Calculated properties

[PBEsol] FrSnAs in P63mc: direction-averaged hole mass mh (harmonic mean) = 0.204 m_0, Hill-averaged shear modulus GH = 15.81 GPa, VRH Young's modulus = 39.59 GPa, elastic stiffness coefficient c11 = 47.43 GPa, elastic stiffness coefficient c12 = 18.65 GPa